## perovskite polymorph of CaZrO$_{3}$, (001) layer biaxially strained by -3%, P21/m space group, pseudocubic a axis no longer than b
r2SCAN+rVV10 results
remark: not checked against measurements
cell length a: 3.879 Å
lattice constant b: 3.879 Å
unit cell parameter c: 4.091 Å
V per formula unit: 61.53 Å^3
mean octahedron–anion–octahedron bond angle: 143.5 °
max. cell-angle deviation from 90°: 2.0 °

## h-BN-like AlN with 8.33% Gd substitution on the cation sublattice, layers constrained to be planar, epitaxial constraint: wurtzite-phase (0001), biaxial strain +1%, single quasirandom configuration, Al$_{44}$Gd$_{4}$N$_{48}$
PBEsol results
remark: not checked against measurements
a-axis lattice parameter: 3.208 Å
c lattice parameter: 4.484 Å

## zinc blende Al0.75Sc0.25N with P on 8.33% of the anion sites, zero pressure, one Al$_{36}$Sc$_{12}$P$_{4}$N$_{44}$ SQS
PBEsol results
remark: not checked against measurements
a-axis lattice parameter: 4.575 Å

## rock-salt AlN co-doped with 16.7 at.% Be and 16.7 at.% Hf (cation basis), zero pressure, one Al$_{32}$Be$_{8}$Hf$_{8}$N$_{48}$ SQS
PBEsol results
remark: not checked against measurements
a-axis lattice parameter: 4.147 Å

## Ge-doped wurtzite AlN with Ge on 12.5% of cation sites and charge-compensating vacancies on 4.17% of cation sites, zero pressure, one Al$_{40}$Ge$_{6}$N$_{48}$ SQS
PBEsol results
remark: not checked against measurements
a-axis lattice parameter: 3.122 Å
c lattice parameter: 4.999 Å

## zinc blende Al0.67Sc0.33N with Lu on 16.7% of the cation sites, stress-free, one quasi-random Al24Sc16Lu8N48 cell
PBEsol results
remark: not checked against measurements
a-axis lattice parameter: 4.648 Å

## copper (Cu) (space group Fm-3m, No. 225)
r2SCAN results
a-axis length: 3.574 Å
observed: a = 3.61 Å (fcc, 298 K)

## polar orthorhombic (Pca21) Hf0.5Zr0.5O2 with Lu on 6.25% of the cation sites and compensating vacancies on 1.56% of the O sites, (111) film at 0% biaxial strain, one quasi-random Hf15Zr15Lu2O63 cell
r2SCAN results
remark: not checked against measurements
a-axis lattice parameter: 5.266 Å
b: 5.063 Å
c lattice parameter: 5.108 Å

## wurtzite Al0.75Sc0.25N with Si on 2.08% of the cation sites and C on 2.08% of the anion sites, stress-free, one quasi-random Al35Sc12SiCN47 cell
PBEsol results
remark: not checked against measurements
a-axis lattice parameter: 3.227 Å
c lattice parameter: 4.986 Å

## h-BN-like GaN with 16.7% Gd substitution on the cation sublattice, layers constrained to be planar, epitaxial constraint: wurtzite-phase (0001), biaxial strain +3%, single quasirandom configuration, Ga$_{40}$Gd$_{8}$N$_{48}$
LDA results
remark: not checked against measurements
a-axis lattice parameter: 3.360 Å
c lattice parameter: 4.816 Å

## Ca-doped SrTiO$_{3}$ perovskite (1 Ca replacing Sr per 8 f.u.), stress-free, space group P1, pseudocubic axes a ≤ b ≤ c
r2SCAN+rVV10 results
remark: not checked against measurements
cell length a: 3.882 Å
lattice constant b: 3.883 Å
unit cell parameter c: 3.898 Å
V per formula unit: 58.76 Å^3
mean octahedron–anion–octahedron bond angle: 169.6 °

## Sn$_{2}$CuBa (space group Cmcm, No. 63), unit cell chosen so that c < a < b
r2SCAN results
a-axis length: 4.833 Å
lattice constant b: 19.461 Å
unit-cell parameter c: 4.660 Å